Simulation summary

Calculations on an O dangling bond (backed by one Si) with added F near the interface of SiO2 on Si0.75Ge0.25(001) strained to Si (in the amorphous SiO₂, 5.4 Å away from interface 1) with TASK (remark: one site in one model; one charge is only metastable; a lower structure may be missing; the passivant doesn't stay bonded at the defect; the defect moves or rebonds away from this site; the same calculation in HSE06 missed its lab check) yield a thermodynamic charge-state transition energy (0/-1) from the valence band top of Si₀.₇₅Ge₀.₂₅ of -1.52 eV and a thermodynamic charge-state transition energy (-1/-2) from the valence band top of Si₀.₇₅Ge₀.₂₅ of 0.89 eV.
With DFT (r2SCAN), we obtain for a Ge vacancy near the interface of a HfO₂/SiO₂ bilayer on Si₀.₇₅Ge₀.₂₅(001) strained to match Si (3.1 Å deep in Si₀.₇₅Ge₀.₂₅, measured from interface 4 (lower (001) face of Si₀.₇₅Ge₀.₂₅ against SiO₂), 2 Ge + 2 Si neighbours) (remark: one site in one model; one charge is only metastable; not converged with the cell's size; the same calculation in HSE06 missed its lab check) a thermodynamic charge-state transition energy (+1/0) from the valence band top of Si₀.₇₅Ge₀.₂₅ of -0.11 eV.
With hybrid DFT (HSE06), we obtain for interstitial H near the interface of pseudomorphic Si on Si0.75Ge0.25(001) (4.1 Å on the Si side of interface 1, coordinated by 2 Si at charge +1 and by 1 Si at charge -1) (remark: one site in one model; this method missed its lab check) a thermodynamic charge-state transition energy (+1/-1) from the valence band top of Si₀.₇₅Ge₀.₂₅ of 0.58 eV, a CTL (+1/-1) depth below the Si₀.₇₅Ge₀.₂₅ CBM of 0.43 eV, a +1/-1 CTL with respect to the VBM of Si of 0.75 eV and a trap level depth Ec − Et for the +1/-1 transition, relative to Ec of silicon of 0.24 eV.